DFT results

r²SCAN gives CaCd2In (space group Cmcm) a volume of 25.2 A^3/atom. r²SCAN+rVV10 gives HgUO4 (space group Cmmm) a volume of 15.1 A^3/atom. r²SCAN+U predicts that Ti17O24N6 (space group C2, No. 5) has a volume of 11.6 A^3/atom. r²SCAN+rVV10 predicts that ordered SnTe0.25S0.75 (space group Pm, No. 6) has a volume of 26.8 A^3/atom. r²SCAN predicts that the erbium cobalt silicide ErCoSi2 (space group Cmcm, No. 63) has a volume of 15.7 A^3/atom. r²SCAN+rVV10 predicts that Fr2NaNpCl6 (space group Fm-3m) has a volume of 32.1 A^3/atom. r²SCAN+U gives Sr2FeNbO6 (space group P4/mmm) a volume of 12.7 A^3/atom. r²SCAN predicts that the lanthanum yttrium nitride La3YN4 (space group Pm-3m, No. 221) has a volume of 17.7 A^3/atom. r²SCAN+rVV10 gives the lanthanum yttrium telluride La4YTe5 (space group I4/m, No. 87) a volume of 32.7 A^3/atom. r²SCAN predicts that intermetallic Y6RhPt5 (space group Immm, No. 71) has a volume of 20.9 A^3/atom. r²SCAN gives Ca3GeS4 (space group Pmm2, No. 25) a volume of 22.7 A^3/atom. r²SCAN gives intermetallic Y3Zn4In2 (space group C2/m, No. 12) a volume of 21.7 A^3/atom.